amorphous InGaZnO4 cooled from the melt at 3 K/ps, Zn atom (bonded to 4 O; 2.82 Å from the defect) at interstitial H (charge -1; as a hydroxyl; nearest metals Zn at 2.5 Å, Ga at 2.7 Å, Ga at 2.8 Å, Zn at 2.8 Å and In at 2.9 Å) / DFT (r2SCAN) (remark: not checked against measurements; a learned potential made the glass; metals trap two of the electrons, and in HSE06 such forms are almost never as stable as charge +1; without the cell's charged background, about 0.2 eV higher per unit of positive charge; with the core hole its sign may differ) / initial-state Zn 1s binding energy relative to the average for zinc in the defect-free film 0.10 eV / initial-state chemical shift of the Zn 1s XPS binding energy from the same atom's defect-free value 0.08 eV